Task: estimate the HSE06 result for Ba2TlNbO6 (space group R-3).
Answer: ΔEf -2.41 eV/atom

Task: estimate the r2SCAN result for CuNbMo₁₄ (space group Cmmm, #65).
Answer: distance from Mo to its farthest first-shell neighbor 3.200 Å